Calculated properties

With HSE06 on r2SCAN+rVV10 geometries, we obtain for free-standing α-Ga<sub>2</sub>O<sub>3</sub> in the corundum structure (R-3c, (0001) slab, thickness = 4 cation layers) (pristine surface, indexed using lattice parameters 5.0, 5.0 and 13.4 Å) (remark: not checked against measurements; the k-mesh can miss a band edge) an ionisation energy (mean of both faces) of 7.86 eV, an E<sub>vac</sub> − E<sub>CBM</sub> averaged over both faces of 3.16 eV and a calculated energy gap (counting any surface states) of 4.7 eV. Calculations on the reaction Ru(dmpd)* + O* → Ru(CH3C(CH)CHC(CH2)CH3)* + OH* on Ru(0001) (dmpd: 2,4-dimethylpentadienyl) with harmonic transition-state theory on optB88-vdW//rev-vdW-DF2 (remark: the same calculation in rev-vdW-DF2 missed its lab check on barriers) yield a log10 of the forward rate coefficient in s⁻¹ per surface site at 200 °C, for unit coverages of the reactants of -5.2, a log10 of the forward rate coefficient in s⁻¹ per surface site at 300 °C, for unit coverages of the reactants of -1.8, a log10 of the forward rate coefficient in s⁻¹ per surface site at 400 °C, for unit coverages of the reactants of 0.5 and a log10 of the backward rate constant in site⁻¹ s⁻¹ at 300 °C and unit coverages of 0.9. With r2SCAN+rVV10 on rescaled rev-vdW-DF2 geometries, we obtain for substitutional O on one Si site 0.4 Å below the Si-terminated TaSi<sub>2</sub>(10-12) surface (O displaced from the lattice site after relaxation) (remark: the same calculation in rev-vdW-DF2 missed its lab check on pure metals) a ΔE for host + H<sub>2</sub>O(g) → host with O replacing one Si + H<sub>2</sub>(g) + Si(s) of -0.67 eV and a segregation energy relative to the equivalent site 4.2 Å below the surface (negative if this site is favored) of -3.37 eV. Calculations on a (101) superlattice of rutile TiO2 and SiO2 (2 and 1 cation planes in turn, stress-free, space group P21/c) with r2SCAN+rVV10 (remark: not checked against measurements) yield an average bond length d<sub>av</sub> of Ti of 1.937 Å, a smallest nearest-neighbor distance around Ti of 1.843 Å, an ECN of Ti of 5.8, a maximum displacement d<sub>max</sub> of Ti from its ideal site of 0.18 Å, an average bond length d<sub>av</sub> of Si of 1.800 Å and a smallest nearest-neighbor distance around Si of 1.736 Å.